Calculated properties

r2SCAN predicts that Sc4FeCoSi4 in Cm has a net magnetization of 0.00 μ_B/atom.
r2SCAN+rVV10 gives Sr2CuAlO4 in P4/mmm a net magnetization of 0.00 μ_B/atom.
r2SCAN predicts that Pd2PtCu in Cmmm has a net magnetization of 0.00 μ_B/atom.
r2SCAN+rVV10 predicts that rubidium hexafluoroantimonate (RbSbF6) in R-3 has a net magnetization of 0.00 μ_B/atom.
r2SCAN gives Sr2GaSbO6 in P21/m a net magnetization of 0.00 μ_B/atom.
r2SCAN gives PdBeSi in P-62m a net magnetization of 0.00 μ_B/atom.
r2SCAN predicts that LiTl2O2F3 in P-3m1 has a net magnetization of 0.00 μ_B/atom.
PBE predicts that Ba2Ge in Fm-3m has a net magnetization of 0.00 μ_B/atom.
r2SCAN+rVV10 predicts that Ta2WCTe2 in P3m1 has a net magnetization of 0.00 μ_B/atom.
r2SCAN predicts that Mg2PtSi in F-43m has a net magnetization of 0.00 μ_B/atom.
HSEsol predicts that elpasolite Cs2NaLaBr6 in Fm-3m has a net magnetization of 0.00 μ_B/atom.
r2SCAN gives ScPdAs in F-43m a net magnetization of 0.00 μ_B/atom.